* amorphous SiO2 with 4.1 OH per nm², band of the Si-O stretch of O bonded to Mo and Si (mixed with the symmetric Mo-O stretch of O bonded to Mo and Si; the higher in wavenumber of 2 such; one mode per cell) at the reacting site before the step O-H* + (O)2MoCl3* → (O)3MoCl2* + HCl (earlier: MoCl5 binds at O-H and loses Cl as HCl, then the grafted group loses Cl as HCl to another O-H), 1.5 nm² cell: r2SCAN+rVV10 (remark: such values missed their lab check in r2SCAN+rVV10; one small patch, and a learned potential made the glass; noisy force constants) harmonic vibrational frequency 964 1/cm, harmonic frequency with H replaced by D 964 1/cm
* zinc-blende gallium monoarsenide (space group #216), Ga-site Pd (Pd_{Ga}), charge -1, spin 1, about C3v symmetry, nucleus: Ga with 4 As at 2.45 to 2.47 Å, 3.95 Å from the atom with the most spin, mean of 6 alike: HSE06 hybrid DFT (remark: the ground state is unsure; sensitive to the k-mesh) net unpaired spin inside the atomic Voronoi polyhedron 0.024 electrons, s-orbital spin population in the atom's PAW sphere 0.003 electrons, p contribution to the site's PAW-sphere spin magnetisation 0.009 electrons, d-projected spin magnetization within the atom's PAW sphere 0.007 electrons
* adsorbed HCHO → adsorbed HCO + adsorbed H on Ru(0001) bearing 3.1 Me-amd ligands per nm², 1.59 nm² cell, Me-amd: N,N'-dimethylacetamidinate: r2SCAN+rVV10//rev-vdW-DF2 (remark: the same calculation in rev-vdW-DF2 missed its lab check on clean surfaces' barriers; the clean surface's cell may differ in width) difference in gas-referenced transition-state energy between the covered and clean surfaces (covered − clean) 0.16 eV
* vitreous SnO2, reaction Sn-O + H2O → Sn-OH + H-O of one molecule with one Sn-O bond, site-averaged over 3 representative bonds: rev-vdW-DF2 on r2SCAN+rVV10 geometries (remark: barely checked against measurements; a learned potential made the glass; probably about 0.2 eV too low, to judge by coupled cluster on molecules; the search is unsure in glasses with a metal; many such bonds gave no path; at some sites the attacked bond doesn't fully break; at some sites it includes a lasting rearrangement of the glass) E(TS) − E(free molecule) − E(empty glass) 2.09 eV
* a single S adatom on Zn(0001): transition-state theory on r2SCAN+rVV10 (remark: this method missed its lab check on barriers) single-path hopping rate in the most favorable direction at 25 °C 1.9e+06 s⁻¹, single-path hopping rate in the most favorable direction at 100 °C 4e+07 s⁻¹, single-path hopping rate in the most favorable direction at 250 °C 1.2e+09 s⁻¹, single-path hopping rate in the most favorable direction at 400 °C 8.4e+09 s⁻¹
* GaAl3P4 (space group #215), Al-site Nb (Nb_{Al}), atomically ordered alloy, each species in equilibrium with its pure elemental phase: HSE06 hybrid DFT (remark: a hybrid suits this metal reservoir poorly; not checked against measurements) formation energy ΔEf with the Fermi level at the center of the bandgap 2.06 eV, most stable charge state with the Fermi level at midgap 0.00 e, E_form at the VBM (q = +2) 0.86 eV, E_form at the VBM (q = +1) 1.12 eV, E_form at the VBM (q = 0) 2.06 eV
* SnSSe/ZrSe2 heterobilayer (SnSSe on top, ordered Se-Sn-S from the bottom) at the midpoint between the AbC AcB and AbC BaC stackings, stacking sequence read from the bottom up, capital letters denote anions, lattice-matched by strain: r2SCAN+rVV10 (remark: not checked against measurements) energy referenced to the AbC AcB stacking order 21.68 meV per unit cell, interlayer gap Δz between the interfacial atomic planes 3.264 angstrom, ΔV (top vacuum − bottom vacuum) -265.9 mV
* hexagonal La2O3 (space group P-3m1), Bi on La's site, charge +1, spin 1/2, about C3v symmetry, nucleus: O with 5 La at 2.53 to 2.77 Å, 3.15 Å from the atom with the most spin, mean of 3 alike: HSE06 hybrid DFT (remark: this charge is never the stable one) isotropic hyperfine interaction with the oxygen-17 nucleus -8.98 MHz, A_dip(¹⁷O) (A∥ = A_iso + 2A_dip) -9.28 MHz, eQV_zz/h at the ¹⁷O nucleus -1.04 MHz, asymmetry of the EFG tensor 0.66, net unpaired spin inside the atomic Voronoi polyhedron 0.057 electrons, s-orbital spin population in the atom's PAW sphere 0.001 electrons
* zinc-blende ZnSe, Li-Li pair (Li_{Zn}–Li_{Zn}), charge 0, Cs symmetry, local vibrational mode: the 3rd highest of 4: r2SCAN meta-GGA fraction of the mode's kinetic energy on the defect Li atom that is closer to its nearest Se 0.94, angle of the eigenvector on the defect's Li relative to ⟨100⟩, for the Li with the shorter nearest Li–Se separation 0 deg
* the reaction SiH4* → SiH3* + H* on Ni/Si-terminated NiSi(111) precovered with 6.9 Cl per nm², 1.16 nm² cell: RPBE//rev-vdW-DF2 (remark: any barrier to entering the layer is left out) ETS relative to the gas-phase reactant 0.96 eV
* reaction MoCp(CO)2(NO)* → Mo(CO)2(NO)* + (Cp)* on Mo(321) precovered with 6.6 CO per nm², A = 1.67 nm²: optB88-vdW//rev-vdW-DF2 (remark: the same calculation in rev-vdW-DF2 missed its lab check on clean surfaces' barriers; the layer rearranges into a higher form than its reference, and a lower one may exist; only an estimate, as no saddle converged; the clean surface's value is doubtful) difference in gas-referenced transition-state energy between the covered and clean surfaces (covered − clean) 3.58 eV
* α-gallium mononitride, Mg-Mn pair (Mg_{Ga}–Mn_{Ga}), charge -1, spin 2, about Cs symmetry, nucleus: Ga with 4 N at 1.92 to 1.96 Å, 3.21 Å from the atom with the most spin, mean of 2 alike: PBEsol on HSE06 geometries (remark: the isotropic part lacks core polarization) Fermi contact term for ⁶⁹Ga 14.7 MHz, ⁶⁹Ga anisotropic hyperfine parameter b (A∥ = a + 2b) 0.81 MHz